Calculated properties

PBEsol gives a (010) slab of monoclinic Te$_2$GeO$_6$ in P2$_1$/c (10.3 Å film) an E$_{vac}$ − E$_{CBM}$ of 4.27 eV.
HSE06 predicts that Ruddlesden–Popper Sr3Ti2O7 in I4/mmm has a calculated largest eigenvalue gap in the neighborhood of the Fermi level of 3.427 eV and a calculated highest occupied to lowest unoccupied eigenvalue gap of 3.427 eV. As measured, it has a band gap of 3.2 eV (layered perovskite).
SevenNet-l3i5 (machine-learned potential) predicts that tetragonal Pd$_2$Ni$_3$ in I4/mmm (remark: doubtful: it relaxed to a cell whose proportions differ from the given one's by over 8%) has a Voigt–Reuss–Hill shear modulus of 55.65 GPa, a polycrystalline Young's modulus (Hill) of 151.3 GPa, a second-order elastic constant C$_{11}$ of 308.8 GPa, a second-order elastic constant C$_{12}$ of 53.51 GPa, a second-order elastic constant C$_{13}$ of 162.3 GPa and a second-order elastic constant C$_{33}$ of 255.2 GPa.
MS2 gives trigonal TaWC in P3m1 a density of electronic states g(E) within roughly 0.4 eV on either side of the Fermi level of 0.344 states/eV per atom.
PBE predicts that monoclinic ordered Sc$_{0.5}$In$_{0.5}$N in C2/m has a volume of 12.2 Å³ per atom.
PET-OMAD-S (machine-learned potential) predicts that a (11$\bar{2}$0) slab of trigonal ordered ZnS$_{0.5}$Se$_{0.5}$ in P3m1 (3.9 Å film) has a surface energy of 0.34 J/m2.
PBE gives monoclinic ordered GaP$_{0.2}$As$_{0.8}$ in Cm a cell length a of 6.980 Å, a unit-cell parameter b of 4.030 Å and a lattice parameter c of 16.61 Å.
rVV10 gives a nanosheet of GeSiO$_3$ an IP of 6.00 eV.
r2SCAN gives the (010) surface of Cu2PdSn in P21/m (6.6 Å film) a density of electronic states g(E) within roughly 0.2 eV on either side of the Fermi level of 0.461 states/eV per atom.
MACE-MPA-0 (machine-learned potential) gives a (110) slab of orthorhombic Re$_2$AlB$_2$ in Cmmm (5.9 Å film) a surface energy of 2.54 J/m2.
PBEsol predicts that the V$_\text{Al}^{×}$ defect (site 4 of 4) in kyanite (Al$_2$SiO$_5$) (32-atom cell, from the pure elements) has a formation energy E$_f$ of 12.46 eV.
r2SCAN gives the V$_\text{Nb}^{×}$ defect in rhombohedral ZrNbC$_2$ in R$\bar{3}$m (28-atom cell) a density of electronic states g(E) within roughly 0.4 eV on either side of the Fermi level of 0.251 states/eV per atom.